Crystal; Case; Theory; Remark; Adsorption energy for molecular (undissociated) adsorption, negative if favourable [eV]
amorphous SiO2 with 4.1 OH per nm²; phenylphosphonic acid adsorbed, 1.45 nm² cell; r2SCAN+rVV10; "not checked against measurements; one patch of a glass that a learned potential made; the slab has a lower form"; -1.68
bare Mo(110); "diethylzinc adsorbed on a full inhibitor layer of (dimethylamino)trimethylsilane (bound by SiMe3(NMe2) → SiC5H14N* + ½ H2; 2.0 per nm²), 1.54 nm² cell"; r2SCAN+rVV10; "not checked against measurements; the adsorbed precursor has a lower state, perhaps behind a barrier; the inhibitors move aside, over an unknown barrier"; -1.30
amorphous Al2O3 with 7.2 OH per nm²; "MoO2Cl2 adsorbed on a full inhibitor layer of 1,2-ethanedithiol (bound by ethanedithiol + OH* → C2H5S2* + H2O; 2.7 per nm²), less one molecule per cell,, 1.11 nm² cell"; optB88-vdW//r2SCAN+rVV10; "not checked against measurements; one patch of a glass that a learned potential made; the slab has a lower form"; -1.51
clean W(110); 1-octanethiol adsorbed, 1.48 nm² cell; optB88-vdW//r2SCAN+rVV10; not checked against measurements; -2.30
β-Si₃N₄(0001) with 6.0 OH/nm² and 6.0 NH/nm²; tetraisopropoxohafnium adsorbed, 1.50 nm² cell; r2SCAN+rVV10; "not checked against measurements; the slab has a lower form"; -1.71
bare TiN(100) surface; "MoCl5 adsorbed on a full inhibitor layer of acetic acid (bound by AcOH → C2H3O2* + ½ H2; 5.6 per nm²), less one molecule per cell,, 1.78 nm² cell"; optB88-vdW//r2SCAN+rVV10; not checked against measurements; -3.20
clean Ru(0001); WF6 adsorbed, 1.01 nm² cell; rev-vdW-DF2//r2SCAN+rVV10; this method missed its lab check on desorption; -0.62